Computed values

Compound  Space group  Functional  Result
3C-SiC  F-43m  LDA  TD-DFT reflectivity R at λ = 58.4 nm 37.5 %; TD-DFT reflectivity R at λ = 30.4 nm 0.69 %; TDDFT absorption depth at 58.4 nm 11.8 nm; TDDFT absorption depth at 30.4 nm 53.9 nm
LiPF6 (lithium hexafluorophosphate)  R-3  LDA  TD-DFT reflectivity R at λ = 58.4 nm 10.1 %; TD-DFT reflectivity R at λ = 30.4 nm 1.42 %; TDDFT absorption depth at 58.4 nm 6.8 nm; TDDFT absorption depth at 30.4 nm 13.8 nm; absorption length ratio L_abs(30.4 nm)/L_abs(58.4 nm) 2.0
W7ReAlSi3  C2  r2SCAN  TD-DFT reflectivity R at λ = 58.4 nm 50.6 %; TD-DFT reflectivity R at λ = 30.4 nm 0.35 %; TDDFT absorption depth at 58.4 nm 7.0 nm; TDDFT absorption depth at 30.4 nm 21.5 nm
ThUB24  P4/mmm  LDA  TD-DFT reflectivity R at λ = 58.4 nm 34.1 %; TD-DFT reflectivity R at λ = 30.4 nm 1.75 %; TDDFT absorption depth at 58.4 nm 7.3 nm; TDDFT absorption depth at 30.4 nm 36.0 nm
RhIr8Pt  P4/m  r2SCAN  TD-DFT reflectivity R at λ = 58.4 nm 29.9 %; TD-DFT reflectivity R at λ = 30.4 nm 2.91 %; TDDFT absorption depth at 58.4 nm 3.5 nm; TDDFT absorption depth at 30.4 nm 14.2 nm
FeB-type MnB  Pnma  LDA  TD-DFT reflectivity R at λ = 58.4 nm 32.6 %; TD-DFT reflectivity R at λ = 30.4 nm 0.95 %; TDDFT absorption depth at 58.4 nm 6.1 nm; TDDFT absorption depth at 30.4 nm 27.4 nm
AlAsO4 (aluminium arsenate)  Cmmm  r2SCAN  TD-DFT reflectivity R at λ = 58.4 nm 24.7 %; TD-DFT reflectivity R at λ = 30.4 nm 1.04 %; TDDFT absorption depth at 58.4 nm 5.1 nm; TDDFT absorption depth at 30.4 nm 23.5 nm
W4Al  I4/m  LDA  TD-DFT reflectivity R at λ = 58.4 nm 33.3 %; TD-DFT reflectivity R at λ = 30.4 nm 0.77 %; TDDFT absorption depth at 58.4 nm 7.7 nm; TDDFT absorption depth at 30.4 nm 15.3 nm
W2MoPt  P2_1/m  r2SCAN  TD-DFT reflectivity R at λ = 58.4 nm 37.5 %; TD-DFT reflectivity R at λ = 30.4 nm 1.76 %; TDDFT absorption depth at 58.4 nm 4.8 nm; TDDFT absorption depth at 30.4 nm 9.0 nm
Os4Rh3B4  Fmmm  LDA  TD-DFT reflectivity R at λ = 58.4 nm 25.3 %; TD-DFT reflectivity R at λ = 30.4 nm 1.87 %; TDDFT absorption depth at 58.4 nm 4.9 nm; TDDFT absorption depth at 30.4 nm 17.3 nm
Nb3B3C  Cmcm  r2SCAN  TD-DFT reflectivity R at λ = 58.4 nm 34.2 %; TD-DFT reflectivity R at λ = 30.4 nm 3.17 %; TDDFT absorption depth at 58.4 nm 7.2 nm; TDDFT absorption depth at 30.4 nm 7.2 nm
Os2Rh  Cmcm  LDA  TD-DFT reflectivity R at λ = 58.4 nm 35.4 %; TD-DFT reflectivity R at λ = 30.4 nm 1.52 %; TDDFT absorption depth at 58.4 nm 3.7 nm; TDDFT absorption depth at 30.4 nm 17.6 nm
KSCl5  C2  LDA  TD-DFT reflectivity R at λ = 58.4 nm 6.2 %; TD-DFT reflectivity R at λ = 30.4 nm 0.38 %; TDDFT absorption depth at 58.4 nm 11.1 nm; TDDFT absorption depth at 30.4 nm 149.0 nm; absorption length ratio L_abs(30.4 nm)/L_abs(58.4 nm) 13.4
Cr2MnB12  Pnnm  r2SCAN  TD-DFT reflectivity R at λ = 58.4 nm 37.4 %; TD-DFT reflectivity R at λ = 30.4 nm 1.06 %; TDDFT absorption depth at 58.4 nm 6.4 nm; TDDFT absorption depth at 30.4 nm 39.6 nm
LiAc3AlS7  P6_3  r2SCAN  TD-DFT reflectivity R at λ = 58.4 nm 8.3 %; TD-DFT reflectivity R at λ = 30.4 nm 0.39 %; TDDFT absorption depth at 58.4 nm 10.3 nm; TDDFT absorption depth at 30.4 nm 134.9 nm; absorption length ratio L_abs(30.4 nm)/L_abs(58.4 nm) 13.1